Simulation summary

Bi2Te2S (C2/m) by rev-vdW-DF2 → lattice constant a 7.406 Å, lattice constant b 4.275 Å, lattice constant c 10.30 Å, density 7.395 g/cm³, mean distance to the nearest neighbour 3.030 Å, mean distance from S to its 6 nearest neighbours 3.014 Å; vs measured: Bi2Te2S (tetradymite, R-3m): density 7.332 g/cm³ (natural mineral)
BaSrSn2Se4 (P2/m), Ag-for-Sn substitution (Ag_Sn) (site 1 of 2), 1 of 8 replaced by PBEsol → lattice constant a 7.574 Å, lattice constant b 4.396 Å, lattice constant c 7.527 Å, mean distance from the doped site to its 6 nearest neighbours 3.080 Å, change in volume per atom -0.748 %
SrMg2Pt (R3m) by r2SCAN → lattice constant a 4.635 Å, lattice constant c 16.99 Å
NbIrCuAl (F-43m), Sn-for-Al substitution (Sn_Al), 1 of 8 replaced by r2SCAN → lattice constant a 6.188 Å, mean distance from the doped site to its 8 nearest neighbours 2.771 Å, change in volume per atom 1.382 %
Mg2WMoO6 (R3), Cl-for-O substitution (Cl_O) (site 2 of 2), 1 of 24 replaced by r2SCAN → lattice constant a 5.240 Å, lattice constant c 14.06 Å, mean distance from the doped site to its 4 nearest neighbours 2.457 Å, change in volume per atom 1.861 %
CrMn2Si (Fm-3m), Cd-for-Mn substitution (Cd_Mn), 1 of 16 replaced by r2SCAN → lattice constant a 5.599 Å, mean distance from the doped site to its 8 nearest neighbours 2.556 Å, change in volume per atom 2.747 %
cubic Hf3N4 (I-43d), Ti-for-Hf substitution (Ti_Hf), 1 of 12 replaced by r2SCAN → lattice constant a 6.686 Å, mean distance from the doped site to its 8 nearest neighbours 2.286 Å, change in volume per atom -0.894 %
Sc3InN2 (P6_3/mmc), C-for-N substitution (C_N), 1 of 12 replaced by r2SCAN → lattice constant a 3.244 Å, lattice constant c 20.11 Å, mean distance from the doped site to its 6 nearest neighbours 2.259 Å, change in volume per atom 0.906 %